First-principles data

## Mg3Ni2PdGa3 [P-6], +2% uniaxial strain along [11-20]
GGA-PBEsol results
electronic density of states near the Fermi level (within about 0.2 eV): 0.450 states/eV per atom
uniaxial normal stress (compression negative): 2.471 GPa

## LaPt4Ag [F-43m]
RPA@r²SCAN results
E$_{f}$: -0.72 eV per atom

## trigonal Cr$_{2}$PdSe$_{6}$ [#162], at p = 2 GPa
PBEsol+DMFT results
largest lasting magnetic moment of any d shell in the paramagnetic regime: 2.744 μB
highest instantaneous on-site magnetic moment of the d electrons: 3.090 μB

## rhombohedral Be$_{2}$Mg$_{3}$Se$_{2}$Te$_{3}$ [#160], lattice parameters set to Be$_{2}$Cd$_{3}$Se$_{2}$Te$_{3}$ values
HSEsol results
calculated E$_{g}$: 2.08 eV

## tetragonal Ga$_{7}$N$_{5}$P$_{2}$ [#119]
DFT-LDA results
electronic density of states near the Fermi level (within about 0.4 eV): 0.071 states/eV per atom

## rhombohedral CaZn$_{2}$Ga [#166]
AM05 results
electronic density of states near the Fermi level (within about 0.2 eV): 0.436 states/eV per atom

## stannite Cu$_{2}$CdSnTe$_{4}$, biaxially strained by -2.4% in the (110) plane
MACE-MPA-0 (machine-learned potential) results
elastic strain energy: 8.194 meV/atom
mean in-plane stress (negative in compression): -1.754 GPa

## Fe6PtPd [Fm-3m], +1% uniaxial strain along [001]
EAM (force field) results
atomic volume: 12.3 Å³ per atom